Formula	Case	Method	Remark	Result
reaction Ru(Cp)* → Ru(cyclo[CCHCHCHCH])* + H* on Ru(0001)	-	rev-vdW-DF2	this method puts whole depositions too far uphill	reaction energy with each species adsorbed separately -0.18 eV
decomposition of chemisorbed or physisorbed SiClI₂ to surface-bound SiI₂ and Cl on Co/Si-terminated CoSi(100)	-	RPBE//rev-vdW-DF2	not checked against measurements	reaction energy with each species adsorbed separately -0.06 eV
NH₂N(a) → NHN(a) + H(a) on the Cu(111) facet	-	r²SCAN+rVV10//rev-vdW-DF2	not checked against measurements	reaction energy with each species adsorbed separately 0.44 eV
non-crystalline Al₂O₃ with 7.2 surface OH groups per square nanometer	reaction O-H* + Ru(tmm)(CO)3 → O-Ru(CO)3(tmm·H)* (Ru(tmm)(CO)3 = tricarbonyl(trimethylenemethane)ruthenium) at a full inhibitor layer of bis(dimethylamino)dimethylsilane (bound by SiMe2(NMe2)2 + H* → SiC4H12N* + C2H7N; 1.8 per nm²), in-plane cell area 1.11 nm²	HSE06-D3(BJ)//r²SCAN+rVV10	not checked against measurements; one patch of a glass that a learned potential made; the slab has a lower form	adsorbed-product state energy with respect to the isolated reactants 0.78 eV
the reaction NHN* → N2* + H* on Ir(111)	-	RPBE//rev-vdW-DF2	not checked against measurements	reaction energy with each species adsorbed separately -1.17 eV
decomposition of adsorbed CHCCH to adsorbed CHC and adsorbed CH on the Mo(110) surface	-	RPBE//rev-vdW-DF2	not checked against measurements	reaction energy with each species adsorbed separately -0.83 eV
bare TiN(100) surface	reaction [C4H3S]* + Ru(tmm)(CO)3 → [C4H3S]Ru(tmm)(CO)2* + CO (Ru(tmm)(CO)3 = tricarbonyl(trimethylenemethane)ruthenium) at a full inhibitor layer of thiophene (bound by thiophene → C4H3S* + ½ H2; 3.9 per nm²), less one molecule per cell,, in-plane cell area 1.78 nm²	r²SCAN+rVV10	not checked against measurements; other bonds change too	adsorbed-product state energy with respect to the isolated reactants 0.04 eV; reaction energy from the separated reactants to the separated products 0.49 eV
non-crystalline HfO₂ with 6.7 surface OH groups per square nanometer	reaction OH* + BuNH2 → C4H10N* + H2O (BuNH2 = butylamine), in-plane cell area 1.19 nm²	r²SCAN+rVV10	not checked against measurements; one patch of a glass that a learned potential made	adsorbed-product state energy with respect to the isolated reactants -0.37 eV; reaction energy from the separated reactants to the separated products 0.54 eV; by-product desorption energy 0.91 eV
Pt(CH₂CHCH₂)₂* → Pt(CH₂CHCH₂)* + CH₂CHCH₂* on Si-terminated PtSi(011) (lattice parameters b < a < c)	-	optB88-vdW//rev-vdW-DF2	this method puts whole depositions too far uphill	reaction energy with each species adsorbed separately 0.02 eV
hydroxylated α-cristobalite SiO₂(101) with 4.9 single silanols per nm²	reaction O-H* + CoCp2 → O-Co(C5H5)* + CpH (first ligand exchange), in-plane supercell area 1.63 nm²	HSE06-D3(BJ)//r²SCAN+rVV10	not checked against measurements; its electronic state is in doubt	reaction energy from separated reactants to separated products 0.35 eV; energy change from the separated reactants to the separated products, at the energetically preferred site found -0.01 eV; product desorption energy 0.61 eV
decomposition of chemisorbed or physisorbed CH₃CH₂CH₂ to surface-bound CH₃CHCH₂ and H on Al/Ni-terminated NiAl(110)	-	RPBE//rev-vdW-DF2	not checked against measurements	reaction energy with each species adsorbed separately 0.22 eV
elementary step SiHCl₃* + * → SiHCl₂* + Cl* on tetragonal MoSi₂(112) with Si termination	-	rev-vdW-DF2	not checked against measurements	reaction energy with each species adsorbed separately -1.30 eV
native copper oxide modeled as Cu₂O(100) with 5.6 bridging OH nm⁻²	reaction O-H* + RuCp2 → O-Ru(C5H5)* + CpH (RuCp2 = bis(cyclopentadienyl)ruthenium), in-plane cell area 1.43 nm²	HSE06-D3(BJ)//r²SCAN+rVV10	not checked against measurements	adsorbed-product state energy with respect to the isolated reactants 0.87 eV; reaction energy from the separated reactants to the separated products 1.66 eV; by-product desorption energy 0.79 eV
splitting of adsorbed CH₃CH into adsorbed CH₂CH and one hydrogen adatom on the nitrogen-terminated (101̄1) plane of epsilon-phase TaN	-	optB88-vdW//rev-vdW-DF2	not checked against measurements	reaction energy with each species adsorbed separately -0.66 eV
bare W(110) slab	reaction [C5H13O2Si]* + Mo(CO)6 → [C5H13O2Si]Mo(CO)5* + CO at a full inhibitor layer of trimethoxy(propyl)silane (bound by Si(nPr)(OMe)3 → SiC5H13O2* + CH2O* + ½ H2; 2.0 per nm²), in-plane cell area 1.48 nm²	rev-vdW-DF2//r²SCAN+rVV10	not checked against measurements	adsorbed-product state energy with respect to the isolated reactants 1.13 eV
PSG with a cation fraction P/(P + Si) of 1/9 (model Si₃₂P₄O₇₄)	reaction P-O + NH3 → P-NH2 + H-O of one molecule with one P-O bond, single representative site, bond length 1.55 Å, bond angle 147° at the leaving O, nearest neighbors 4 O for the attacked P and 1 P and 1 Si for the leaving O	rev-vdW-DF2 on r²SCAN+rVV10 geometries	the same calculation in r2SCAN+rVV10 missed its lab check on reaction energies; the glass is a bond-switching model	energy of reaction from the separated gas molecule and glass, negative when energetically favored 0.67 eV